Calculated properties

Crystal, Symmetry, Case, Theory, Remark, Result
rock salt lead monoselenide, -, "Ta_Pb, 1 out of 16", DFT-r2SCAN, doubtful, ΔE_sub 2.35 eV
SnSi7, "P2/m, No. 10", "Al_Si (site 5 of 7), 1 out of 28", DFT-r2SCAN, -, lattice parameter a 6.892 Å; b 3.922 Å; lattice parameter c 13.15 Å; avg. dopant–NN distance (4 neighbors) 2.466 Å; volume change per atom 0.665 %
Nb3TiC2Ge2, P3m1, -, SevenNet-l3i5 (machine-learned potential), -, C44 82.30 GPa; Hill-averaged Poisson ratio 0.299; vL (polycrystal) 5.931 km/s; transverse sound velocity vt of the polycrystalline aggregate 3.174 km/s; ΘD (elastic) 433.9 K
Ca2ZnGa6, C2/m, -, MACE-MPA-0 (machine-learned potential), -, ΔHf -0.34 eV/atom
discandium carbide, "P-3m1, No. 164", "Lu_Sc, 1 out of 18", DFT-r2SCAN, -, DOS within ~0.4 eV of EF 0.731 states/eV per atom
NbMoAs2, "Pc, No. 7", -, DFT-HSE06, -, calculated VBM–CBM gap 0.00 eV
LaZn2GaAl, Imm2, -, mBEEF, doubtful: it includes the strain energy of another functional's geometry, ΔHf -0.53 eV/atom
Ti3TaGa2C2, "P3m1, No. 156", -, DFT-PBEsol, without LO-TO splitting, highest phonon wavenumber at q = 0 (without LO–TO splitting) 684 cm^-1
orthorhombic antiperovskite Ba3GeO, -, "(100) slab, 3.8-Å-thick slab", DFT-PBEsol, -, γ_surf 0.54 J/m^2
Cs3RbNa2As2, "P3m1, No. 156", "(11-20) slab, 10.8-Å-thick slab", WC, -, ionization energy 1.67 eV
BaMgZn2, "R-3m, No. 166", "Ag_Mg, 12.5% Ag-doped", r2SCAN+SOC, -, DOS within ~0.4 eV of EF 0.655 states/eV per atom
Rh4Cu, "R-3m, No. 166", "(10-11) slab, 4.6-Å-thick slab", DFT-PBEsol, -, DOS within ~0.2 eV of EF 1.601 states/eV per atom